monoclinic K3Nd3P4S16 [C2/c]; r2SCAN+rVV10 (remark: 4f levels left out); computed band gap 2.71 eV
monoclinic K2MgS6Sn2 [C2/m]; DFT-HSE06; computed band gap 2.72 eV